Crystal	Space group	System	Functional	Result
YMgAl4	F-43m	in the unit cell of CaMgAl4	DFT (PBEsol)	DOS within ~0.2 eV of E_F 0.707 states/eV per atom
Y4Zn3In	R-3m	-1% biaxial strain in the (11-20) plane	DFT (PBEsol)	DOS within ~0.2 eV of E_F 0.960 states/eV per atom; energy difference ΔE with respect to the unstrained lattice 2.278 meV/atom; ⟨σ_∥⟩ (tension positive) -1.414 GPa
1T-niobium diselenide	-	-	vdW-DF3-opt2	DOS within ~0.2 eV of E_F 0.579 states/eV per atom; average Fermi velocity 4.822 10⁵ m/s; modulus of rigidity (Hill average) 31.95 GPa; Young's modulus (Voigt–Reuss–Hill average) 77.54 GPa; elastic constant C11 140.5 GPa; elastic constant C12 28.18 GPa
ScCr4C4	I4/m	under an applied pressure of 4 GPa	MS2	DOS within ~0.2 eV of E_F 0.741 states/eV per atom